According to DFT (r2SCAN), an O atom (bonded to 2 In and 1 Ga; 2.89 Å from the defect) at an O vacancy holding one H (charge +1; as H on metal; the missing O was bonded to 2 Ga and 1 Zn; nearest metals Ga at 1.8 Å, Zn at 2.0 Å, Ga at 2.8 Å, In at 2.9 Å and In at 3.4 Å) in amorphous InGaZnO4 (a-InGaZnO4) (remark: such values missed their lab check; a learned potential made the glass; includes a lasting rearrangement of the glass) has a C_Q(¹⁷O) of -5.21 MHz and an EFG tensor asymmetry of 0.73.